Simulation summary

At the r2SCAN+rVV10 level, an isolated Ir adatom on W(110) under 3% biaxial tensile strain shows a nearest W neighbor distance at the minimum-energy binding site of 2.44 Å, an elevation above the unadsorbed surface's outermost atom at the energetically lowest site of 1.74 Å, a Bader charge q in the most favorable site of -0.94 e and an adatom local spin magnetic moment, magnitude, by Hirshfeld analysis at the energetically most favorable site of 0.00 Bohr magnetons.